We ran GGA-PBEsol on a F atom occupying an O lattice site in AuBaO$_{2}$ in #194 (1 in 16) and found that its substitution energy is -2.10 eV.
We ran r2SCAN+rVV10 on a F atom occupying a S lattice site (site 7 of 7) in ReW$_{3}$S$_{7}$Se in #156 (1 in 21) and found that its substitution energy is 0.00 eV.
We ran HSE on a Mn atom occupying a Sc lattice site in rock-salt ScS (1 in 16) (remark: doubtful: it includes the strain energy of another functional's geometry) and found that its substitution energy is 1.81 eV.
When Sb substituting for Se in Hg2SeTe in P-4m2 (1 in 8) is calculated with r2SCAN+SOC (remark: doubtful: it includes the strain energy of another functional's geometry), the substitution energy is 0.97 eV.
We ran HSE on a Cd atom occupying a Cr lattice site in TiCrAgS$_{4}$ in #10 (1 in 4) (remark: doubtful: it includes the strain energy of another functional's geometry) and found that its substitution energy is 3.05 eV.
When a Pt atom occupying a Ti lattice site in rhombohedral TiBaO$_{3}$ (1 in 9) is calculated with PET-OMat-S (machine-learned potential), the substitution energy is 8.06 eV.
We ran r2SCAN+rVV10 on an As atom occupying an In lattice site (site 1 of 2) in c-In$_{2}$O$_{3}$ (1 in 16) (remark: doubtful: it includes the strain energy of another functional's geometry) and found that its substitution energy is 2.95 eV.
When a Fe atom occupying a Pd lattice site (next to 4 Pd, 3 Zn and 4 Zr) in AlZnPd$_{4}$Zr$_{2}$ in #164 (1 in 16) is calculated with MACE-MPA-0 (machine-learned potential), the substitution energy is 1.49 eV.
When an Ag atom occupying a Pt lattice site (site 1 of 3) in Pt$_{10}$Na$_{3}$Si$_{5}$ in #155 (1 in 20) is calculated with r²SCAN, the substitution energy is 0.58 eV.
When an As atom occupying a Se lattice site (next to 1 Cd, 1 Mg and 2 Zn) in Zn$_{2}$CdMgSe$_{4}$ in #8 (1 in 16) is calculated with r²SCAN, the substitution energy is 2.51 eV.
We ran AM05 on a Si atom occupying a C lattice site (site 1 of 2) in Hf$_{8}$C$_{4}$N in #166 (1 in 8) (remark: doubtful: it includes the strain energy of another functional's geometry) and found that its substitution energy is 2.59 eV.
When a Ga atom occupying a Cu lattice site in stannite-type ZnCu$_{2}$GeTe$_{4}$ (1 in 8) is calculated with PET-OMAD-S (machine-learned potential), the substitution energy is 0.27 eV.
When a Pt atom occupying an Ag lattice site (next to 12 Ag) in AlAg$_{2}$ in #129 (1 in 16) is calculated with r2SCAN+SOC (remark: doubtful: it includes the strain energy of another functional's geometry), the substitution energy is -0.12 eV.
We ran r²SCAN on a Pt atom occupying an Au lattice site (site 1 of 2) in Au$_{4}$RhBa$_{8}$ in #166 (1 in 8) and found that its substitution energy is 0.08 eV.
When a Mn atom occupying a Cu lattice site (site 2 of 4) in GaIn$_{2}$Cu$_{3}$Se$_{6}$ in #5 (1 in 6) is calculated with MACE-MPA-0 (machine-learned potential), the substitution energy is 0.10 eV.
We ran r2SCAN+SOC on an I atom occupying a Se lattice site in Au$_{3}$FrSe$_{2}$ in #164 (1 in 12) (remark: doubtful: it includes the strain energy of another functional's geometry) and found that its substitution energy is 1.22 eV.
When a Sb atom occupying a Fe lattice site in L12 PtFe$_{3}$ (1 in 24) is calculated with LDA (remark: doubtful: it includes the strain energy of another functional's geometry), the substitution energy is -0.04 eV.
We ran vdW-DF2 on Sn substituting for Ga (site 3 of 3) in Ga7P6As in R3 (1 in 14) (remark: doubtful: it includes the strain energy of another functional's geometry) and found that its substitution energy is 2.08 eV.
When a W atom occupying a Ti lattice site (site 1 of 4) in Ti$_{8}$CN$_{4}$ in #115 (1 in 16) is calculated with MS-B86bl (remark: doubtful: it includes the strain energy of another functional's geometry), the substitution energy is 1.83 eV.
When a Sn atom occupying a Ge lattice site in Al$_{4}$Pt$_{3}$Sr$_{2}$Ge in #115 (1 in 4) is calculated with MACE-MPA-0 (machine-learned potential), the substitution energy is 0.28 eV.
When a Sn atom occupying a Pd lattice site in L12 Cu$_{3}$Pd in #221 (1 in 8) is calculated with HSE, the substitution energy is 0.19 eV.
We ran vdW-DF2 on Se substituting for S (site 1 of 3) in a sheet of In2Ga2S3Te3 (1 in 6) (remark: doubtful: it includes the strain energy of another functional's geometry) and found that its substitution energy is 0.29 eV.
We ran GGA-PBEsol on a Br atom occupying a Cl lattice site in PdLiKCl$_{6}$ in #149 (1 in 36) and found that its substitution energy is 0.22 eV.
We ran r²SCAN on Ge substituting for Bi (site 1 of 2) in Ni2InBi in P-6m2 (1 in 9) and found that its substitution energy is -0.43 eV.